{"formula": "Y3SbO7", "sg": "P-1", "xc": "r2SCAN", "rms displacement of Y along the a axis at 298 K [angstrom]": 0.062, "b-axis RMS displacement of Y at 298 K [angstrom]": 0.066, "Y c-axis RMS displacement at 298 K [angstrom]": 0.066, "rms displacement of Sb along the a axis at 298 K [angstrom]": 0.049, "b-axis RMS displacement of Sb at 298 K [angstrom]": 0.054, "Sb c-axis RMS displacement at 298 K [angstrom]": 0.050}
{"formula": "Bi6Sr4O19", "sg": "No. 197", "xc": "r2SCAN+SOC", "remark": "The undoped crystal's own electrons and holes change the coefficient by 10 μV/K or more up to 10¹⁹ per cm³ at 600 K and up to 10²⁰ at 900 K, and the second set's often at heavier doping and lower temperature too. Those values, of which some even have their sign reversed, hang on the gap, and on giving electrons and holes the same relaxation time. r2SCAN usually makes a gap too narrow. HSE06 gives these bands a gap of 1.57 eV; The holes are so heavy that they may hop rather than move in bands, which the calculation assumes", "undoped Seebeck coefficient at 600 K in the density-of-states scattering model [μV K⁻¹]": -521, "undoped Seebeck coefficient at 900 K in the density-of-states scattering model [μV K⁻¹]": -333}